Q: What does transition-state theory on r²SCAN+rVV10 (no better than guessing on published processes) give for the initial uptake of MoCl5 after the inhibitor acetic acid (100 Pa; a full layer wherever it stays) on TiN(111) bearing a full monolayer of O on the next N sites, one third of them capped with H, vs. amorphous SiO<sub>2</sub> at 4.1 OH/nm² (precursor partial pressure 10 Pa) (remark: this method missed its lab check on sticking probabilities; first steps on ideal surfaces, not a film's selectivity; one patch of a glass that a learned potential made; the limits are for a further step that takes 1 s or no time; the slab has a lower form; this approach missed its lab check on selectivity; uptake on oxidised TiN is rough)?
A: The lower limit of log10 of the uptake rate on oxidised TiN over that on SiO2 (250 °C) is 11.1 and the upper limit of log10 of the uptake rate on oxidised TiN over that on SiO2 (250 °C) is 17.7.